DFT results

compound  symmetry  theory  remark  density of states within about 0.2 eV of the Fermi level [states/eV per atom]  spin polarisation near the Fermi level [%]  largest spin moment on one atom [μB]
Y3FeMg5  P-62m  DFT-HSE06  not the ground state  0.694  -16.69  3.225